DFT results

PrOsPO (P4/nmm) | r2SCAN meta-GGA (remark: 4f levels left out) | calculated band gap with spin-orbit coupling: 0.00 eV
Hg2SeS (P3m1) | r²SCAN+rVV10 | calculated band gap with spin-orbit coupling: 0.00 eV